Simulation summary

Within r²SCAN, Zr3CoBi [P21/m] is found to have a lattice parameter along the a axis of 7.620 Å, a unit cell dimension b of 3.991 Å, a c of 7.799 Å, a theoretical density of 8.466 g/cm³, a ⟨dNN⟩ of 2.624 Å and a β angle of the conventional unit cell of 116.4 deg.
VTi5C6 [C2/m] (+1.5% biaxial strain in the (100) plane) was studied in PBEsol, where its atomic volume equals 9.9 Å3/atom.
Within WC, TaWCo3Cu [R3m] is found to have a mean density of states in a window of roughly ±0.2 eV centred on EF of 1.638 states/eV per atom, a near-EF spin polarization of -26.77 % and a maximum local spin moment of 0.749 μ_B.
Li7TaO6 [R3] was studied in HSE06, where its lattice parameter along the a axis equals 5.515 Å, its c equals 14.57 Å, its theoretical density equals 4.226 g/cm³, its ⟨dNN⟩ equals 1.917 Å, its minimum distance from Li to its nearest neighbors equals 1.856 Å and its largest Li–ligand distance in the first coordination shell equals 2.065 Å.
FePt3 [I4/mmm] (+0.75% biaxial strain in the (001) plane) was studied in HSE12s, where its calculated energy gap equals 0.00 eV.
Within PBEsol, MgGeIn2Sb2O8 [Cm] (on the lattice of MgGeAl2In2O8) is found to have a calculated energy gap of 1.17 eV.
Within PBEsol, SrAg2F8 [I422] is found to have a reciprocal of the direction-averaged inverse hole effective mass of 2.885 m_0 and an optical transition energy (median) of 4.863 eV.
Within N12-SX, InGa2N2Sb [P3m1] is found to have a mean density of states in a window of roughly ±0.2 eV centred on EF of 0.136 states/eV per atom.
Within PBEsol, Ca4H6BrCl [C2/m] (remark: doubtful) is found to have a CBM effective mass of 0.57 m_0.
Within LDA, Si2H2Cl4 [P21/c] (at 2 GPa) (remark: without LO-TO splitting) is found to have a highest Γ-point phonon frequency of 2198 cm⁻¹.
In4Al2NAs5 [P3m1] (-1% biaxial strain in the (0001) plane) was studied in PBEsol, where its calculated energy gap equals 0.00 eV.
LaAlSe2 [Cm] (at 3 GPa) was studied in r²SCAN, where its atomic volume equals 24.0 Å3/atom.